Calculated properties

## AlRh (space group P2₁3)
r2SCAN results
net magnetic moment μ: 0.00 μB/atom

## Ag₃Cs₃As₂ (space group R-3m)
PBE results
net magnetic moment μ: 0.00 μB/atom

## Au₃KPo₂ (space group P-3m1)
r²SCAN+rVV10 results
net magnetic moment μ: 0.00 μB/atom

## VMg₂F₆ (space group P4₂/mnm)
r2SCAN results
remark: the magnetic order is undecided
net magnetic moment μ: 0.33 μB/atom

## LiBaSb (space group P63/mmc)
HSEsol results
net magnetic moment μ: 0.00 μB/atom

## LuSi (space group Cmcm)
r2SCAN results
net magnetic moment μ: 0.00 μB/atom

## RhMnF₆ (space group P-1)
r²SCAN+U results
net magnetic moment μ: 0.00 μB/atom

## GaK₃As₂ (space group Ibam)
HSEsol results
net magnetic moment μ: 0.00 μB/atom

## AgKTe (space group I4/mmm)
PBE results
net magnetic moment μ: 0.00 μB/atom

## SnIr₃Li₃C (space group R3)
r2SCAN results
net magnetic moment μ: 0.00 μB/atom

## MnSeO₃·H₂O (space group Ama2)
r²SCAN+U results
net magnetic moment μ: 0.00 μB/atom

## pavonite (Bi₃AgS₅)
LDA results
net magnetic moment μ: 0.00 μB/atom